Computed values

Within TM, La$_3$Sb$_2$Se (space group P$\bar{3}$m1, no. 164) is found to have an average volume per atom of 32 A^3/atom. CuAgZnTiS$_4$ (space group I$\bar{4}$, no. 82) was studied in PET-OMAD-S (machine-learned potential) (remark: without LO-TO splitting), where its highest phonon wavenumber at q = 0 (without LO–TO splitting) equals 404 cm⁻¹.